First-principles data

DFT (PBEsol) run on ordered Ge0.25Si0.75O2 (space group P321, No. 150), 12% unlike-species pairs, P321 ordering finished: mean atomic volume = 16 Å³/atom
PET-OMat-S (machine-learned potential) run on Zn7Se2Te5 (space group R3m) (remark: without LO-TO splitting) finished: highest-frequency Γ mode without LO–TO splitting = 215 cm-1
DFT-LDA run on Sc3AlO6 (space group R-3, No. 148) finished: mean atomic volume = 11 Å³/atom
SCAN run on WMoN2 (space group P-6m2) finished: calculated energy gap = 0.0 eV
rev-vdW-DF2 run on ordered GeS0.5Se0.5 (space group P21/m, No. 11), -0.75% uniaxial strain parallel to [010] finished: longest Se–X distance (X = first-shell neighbor) = 2.601 Å, mean strain normal to the load axis = 0.356 %
DFT (PBEsol) run on TiNbRuAl (space group F-43m, No. 216), pressure: 7.5 GPa finished: N(E) within ~0.2 eV of E_F = 1.193 states/eV per atom, average v_F = 2.631 10⁵ m/s
DFT (PBE) run on ordered InP0.5Sb0.5 (space group R3m, No. 160), -1% equibiaxial strain in (0001) finished: N(E) within ~0.2 eV of E_F = 0.059 states/eV per atom, E_strain = 1.864 meV/atom, ⟨σ_∥⟩ (tension positive) = -0.972 GPa
rev-vdW-DF2 run on rock-salt ZrN, -2.4% uniaxial deformation along [110], cell otherwise fixed finished: N(E) within ~0.2 eV of E_F = 0.320 states/eV per atom, average v_F = 10.36 10⁵ m/s, E_strain = 9.927 meV/atom, axial stress under uniaxial loading (tensile positive) = -11.42 GPa
revPBE run on Zn7Cu3 (space group C2, No. 5) finished: N(E) within ~0.2 eV of E_F = 0.248 states/eV per atom
PET-OMat-S (machine-learned potential) run on TaNbCN (space group Pmm2), -1% uniaxial strain along [010] finished: mean atomic volume = 11 Å³/atom
WC run on dyscrasite (Ag3Sb) (space group Pmm2, No. 25) finished: N(E) within ~0.2 eV of E_F = 0.291 states/eV per atom, average v_F = 9.335 10⁵ m/s
DFT (PBEsol) run on ordered GeZr0.5Ti0.5O3 (space group Pmm2, No. 25), pressure: 12 GPa finished: mean atomic volume = 12 Å³/atom
CHGNet 0.3.0+D3(BJ) (machine-learned potential) run on Hf2TiVO8 (space group Cm, No. 8) finished: mean atomic volume = 13 Å³/atom
rVV10 run on ordered Sn0.125Ge0.875Se (space group Cm, No. 8), +2.4% equibiaxial strain in (001) finished: electron effective mass m* = 0.25 mₑ
PBE+D3 run on CsRbCl2 (space group R-3m) finished: mean atomic volume = 42 Å³/atom
MACE-MPA-0 (machine-learned potential) run on AuAg9InSb (space group Pm, No. 6) finished: formation energy = 0.0 eV atom⁻¹